Calculations on NaRuF₆ in R3̄ with HSE06 hybrid DFT yield a calculated min. direct gap of 3.82 eV.

With HSE06 hybrid DFT, we obtain for C10H6CuN4NiS4 in P42/mmc a calculated min. direct gap of 1.61 eV.

With HSE06 hybrid DFT, we obtain for Fr₂AgAsBr₆ in Fm3̄m a calculated min. direct gap of 2.62 eV, a calculated band gap with SOC of 1.40 eV and a calculated direct band gap with SOC of 2.58 eV.

With r2SCAN+U+rVV10, we obtain for KLi2TiCl6 in P-1 a calculated min. direct gap of 1.74 eV.

With r2SCAN meta-GGA, we obtain for Ba₂BiRuO₆ in P6₃/mmc a calculated min. direct gap of 0.25 eV and a calculated band gap with SOC of 0.25 eV.

Calculations on BiZnO3 in R3 with HSE06 hybrid DFT yield a calculated min. direct gap of 2.25 eV, a calculated band gap with SOC of 1.47 eV and a calculated direct band gap with SOC of 2.23 eV.

Calculations on Rb₂SiF₆ in Fm3̄m with HSE06 hybrid DFT yield a calculated min. direct gap of 9.58 eV and a calculated band gap with SOC of 9.57 eV.

With HSE06 hybrid DFT, we obtain for Ca3OsO6 in P21/c a calculated min. direct gap of 1.45 eV.